DFT results

## SiN_ads on iridium (111)
rev-vdW-DF2 results
shortest interfacial N–Ir bond, adsorbate N to surface Ir: 2.00 angstrom
shortest interfacial Si–Ir bond, adsorbate Si to surface Ir: 2.47 angstrom
N–Si bond length in the adsorbate: 1.83 angstrom